Compound; Space group; Functional; Theoretical Eg [eV]
Fe-Pd compound Fe5Pd; P2/m; HSE12s; 0.0